Simulation summary

r2SCAN+rVV10 gives a free-standing (111) film of 5 cation layers cut from polar orthorhombic (Pca21) ZrO2 (polar axis c, with 4 H2O taken up on each face per 46 Å² cell) (remark: not checked against measurements; includes the effect of the field from its faces' net charge) an excess stress per face along the cell's 7.17 Å edge (positive if tensile) of -1.47 N/m, an excess stress per face perpendicular to the cell's 7.17 Å edge (positive if tensile) of -0.17 N/m and a magnitude of the shear excess stress per face along the cell's 7.17 Å edge of 0.40 N/m.